DFT results

Task: estimate the r²SCAN+rVV10 result for rhombohedral Ca3Mg2Ni13 (R-3m, no. 166).
Answer: magnetic moment 0.26 μB/atom

Task: estimate the HSE06 result for cubic MgSiO3 (magnesium metasilicate) (Pm-3m, no. 221).
Answer: calculated lowest direct bandgap 5.84 eV
In the lab, MgSiO3 (enstatite, Pbca) shows a band gap of 8.8 eV (300 K, normal-incidence specular reflectance).

Q: What does r²SCAN+rVV10 give for a rhombohedral H6LaPd3(0001) slab (R3, no. 146)?
A: The surface formation energy is 0.92 J/m^2.

Task: estimate the r²SCAN result for a monoclinic Fe6Ga3Mn(001) slab (P2_1/m, no. 11).
Answer: surface formation energy 1.75 J/m^2